{"formula": "B3 aluminum monophosphide", "case": "+3.6% uniaxial strain along [111], other dimensions held", "xc": "r²SCAN+D3(BJ)-ATM", "lowest Γ-point phonon frequency excluding acoustic modes (imaginary reported as negative) [1/cm]": 416.2, "mean clamped-ion dielectric constant": 7.380, "orientationally averaged refractive index in the long-wavelength limit": 2.717, "birefringence n_∥ − n_⊥ relative to the optic axis": 0.043, "experimental value": "unstrained AlP (F-43m): electronic permittivity 7.5 (300 K), refractive index 2.85 (at 630 nm)"}
{"formula": "lithium lead selenide (Li₂PbSe₃)", "sg": "#44", "xc": "r2SCAN", "lowest Γ-point phonon frequency excluding acoustic modes (imaginary reported as negative) [1/cm]": 44.53}
{"formula": "Mn-Os-Al compound Mn₂OsAl₃", "sg": "#123", "xc": "PBEsol", "lowest Γ-point phonon frequency excluding acoustic modes (imaginary reported as negative) [1/cm]": 129.4}
{"formula": "BSe (boron monoselenide)", "sg": "#166", "xc": "PET-OMAD-S+D3(BJ) (machine-learned potential)", "lowest Γ-point phonon frequency excluding acoustic modes (imaginary reported as negative) [1/cm]": 122.1}